V_O near the m-HfO2(001)/a-SiO2 interface, 0.2 Å into the monoclinic HfO2 from interface 1, at a site bonded to 2 Hf + 1 Si by DFT-r2SCAN (remark: one site in one model; one charge is only metastable; a lower electronic state wasn't relaxed; the same calculation in HSE06 missed its lab check) -> transition level above valence band of monoclinic HfO2 (-1/-2) 4.79 eV